Computed values

According to r2SCAN+rVV10+SOC, Hg₂SiTe₄ in #121 has an electron effective mass of 0.11 mₑ. At the r2SCAN-L level, InAl5Se5S in Cm (remark: doubtful) shows an electron effective mass of 0.49 mₑ. At the DFT (PBEsol) level, CdGa₂SiAs₄ in #121 shows an electron effective mass of 0.03 mₑ. According to TM, BaTaSbO₆ in #149 has an electron effective mass of 0.55 mₑ. At the LDA+SOC level, InAlSe₃ in #160 shows an electron effective mass of 0.11 mₑ. At the hybrid DFT (HSE06) level, Ba2GeO2Te2 in P21/m shows an electron effective mass of 0.24 mₑ. At the DFT (r2SCAN) level, Rb2TeBr2Cl2I2 in C2/m (remark: doubtful) shows an electron effective mass of 0.58 mₑ. According to DFT (PBEsol), Al₂S₂Se in #109 has an electron effective mass of 0.35 mₑ.